Within rev-vdW-DF2, HCO adsorbed on the Ru(10-15) surface with 1.8 preadsorbed EtCp ligands per nm² (A = 1.69 nm²) (remark: this method missed its lab check on clean surfaces; the clean surface's cell may differ in width) is found to have a change in E_ads with respect to the pristine surface (positive = less strongly bound) of 0.17 eV.

Within r2SCAN+rVV10//rev-vdW-DF2, NH3 adsorbed on the Mo(110) surface with 2.3 preadsorbed EtCp ligands per nm² (A = 1.75 nm²) (remark: the same calculation in rev-vdW-DF2 missed its lab check on clean surfaces; the clean surface's cell may differ in width) is found to have a change in E_ads with respect to the pristine surface (positive = less strongly bound) of 0.56 eV.

Within optB88-vdW//rev-vdW-DF2, chd adsorbed on Ir(111) precovered with 1.9 hfac per nm² (1.61 nm² cell, chd: 1,3-cyclohexadiene, hfac: hexafluoroacetylacetonate) (remark: the same calculation in rev-vdW-DF2 missed its lab check on clean surfaces; the clean surface's cell may differ in width) is found to have a change in E_ads with respect to the pristine surface (positive = less strongly bound) of -0.11 eV.

Within r2SCAN+rVV10//rev-vdW-DF2, SiH2I on Si-precovered (8.9 nm⁻²), Si-terminated Mo3Si(110) (A = 1.35 nm²) (remark: the same calculation in rev-vdW-DF2 missed its lab check on clean surfaces; an adsorbed state may be short-lived; the clean surface was searched harder than the layer) is found to have a change in E_ads with respect to the pristine surface (positive = less strongly bound) of 0.23 eV.

Si2H6 adsorbed on Si-terminated NbSi2(10-12) precovered with 16.3 F per nm² (A = 1.53 nm²) was studied in r2SCAN+rVV10//rev-vdW-DF2 (remark: the same calculation in rev-vdW-DF2 missed its lab check on clean surfaces; the surface itself rearranges; it may split as it lands; an adsorbed state may be short-lived; the layer has a lower arrangement that the search missed; may include a further rebuilding of the surface; it binds differently on the clean surface), where its change in E_ads with respect to the pristine surface (positive = less strongly bound) equals 0.66 eV.

IrF6 adsorbed on silicon-terminated IrSi(011) (lattice axes b < a < c) with a precoverage of 10.2 H per nm² (A = 1.57 nm²) was studied in r2SCAN+rVV10//rev-vdW-DF2 (remark: the same calculation in rev-vdW-DF2 missed its lab check on clean surfaces; it may split as it lands), where its change in E_ads with respect to the pristine surface (positive = less strongly bound) equals 0.30 eV.

adsorbed H2O on Rh(111) bearing 1.3 preadsorbed 1,1,1,5,5,5-hexafluoroacetylacetonate (hfac) groups per nm² (1.57 nm² cell, hfac: hexafluoroacetylacetonate) was studied in r2SCAN+rVV10//rev-vdW-DF2 (remark: the same calculation in rev-vdW-DF2 missed its lab check on clean surfaces; the slab's lower magnetic state isn't used; the clean surface's cell may differ in width), where its change in E_ads with respect to the pristine surface (positive = less strongly bound) equals -0.58 eV.

AlH3(N(CH3)3) adsorbed on Al-terminated θ-CuAl2(001) precovered with 2.2 Me-amd per nm² (1.83 nm² cell, Me-amd: N,N'-dimethylacetamidinate) was studied in rev-vdW-DF2 (remark: this method missed its lab check on clean surfaces; the layer has a lower arrangement that the search missed; the clean surface's cell may differ in width), where its change in E_ads with respect to the pristine surface (positive = less strongly bound) equals 0.60 eV.